At the DFT-r2SCAN level, an O atom (bonded to 3 Ga; 2.68 Å from the defect) at interstitial H (charge -1; as H on metal; nearest metals Ga at 1.5 Å, In at 2.2 Å, Ga at 2.7 Å, Ga at 3.1 Å and Ga at 3.2 Å) in a-InGaO (In:Ga = 1:5) (remark: such values missed their lab check; a learned potential made the glass; usually not the lowest form at this charge) shows a C_Q(¹⁷O) of 5.14 MHz and an electric field gradient asymmetry parameter of 0.11.